First-principles data

| Formula | Symmetry | System | Functional | Remark | Result |
|---|---|---|---|---|---|
| C32H28Co3N6O10 | P-1 | - | r2SCAN+rVV10 | - | exfoliation energy (E_exf) 22.2 meV Å⁻²; layer exfoliation energy (ΔE_exf) 21 meV/atom; interlayer binding energy without relaxation of the isolated layer 27.7 meV Å⁻²; ionization potential (IP) of the isolated layer 3.41 eV |
| Ba2La2NiO12Te2 (0001) | R-3 | outermost layer Ba, subsurface 3 O, from the bulk band edges | HSE06 hybrid DFT | - | CBM depth below vacuum 0.85 eV |
| aluminium oxide | Pna21 | chlorine substitutional on oxygen (ClO), 4a (0.02, 0.17, 0.14), allowed μ_i giving the lowest defect ΔH_f | r2SCAN with HSE06 band edges | - | midgap formation energy 1.64 eV |
| Bi2BrO4Tb | P4/mmm | bismuth antisite on the terbium site (BiTb) | r2SCAN with HSE06 band edges | further charges may be stable; 4f levels left out | (+2/+1) double donor level above the valence band 0.52 eV; (+2/+1) double donor level below the conduction band 1.75 eV; (+1/0) donor level above the valence band 0.60 eV; (+1/0) donor level below the conduction band 1.68 eV |
| BeO3Zn2 | Imm2 | hole self-trapping | r2SCAN meta-GGA | no self-trapped carrier was found | trapping energy 0.00 eV |
| TaW3 (011) | Immm | outermost layer W, subsurface W and Ta | r2SCAN meta-GGA | - | WF 4.01 eV |
| Al4Ge2NiY | R-3m | neutral yttrium vacancy (VY), Y-rich chemical potentials | r2SCAN meta-GGA | - | formation enthalpy 4.14 eV |
| hexagonal Y2O2S | P-3m1 | Zr on Y's site, in the growth that favours it most | r2SCAN with HSE06 band edges | - | midgap formation energy -0.61 eV |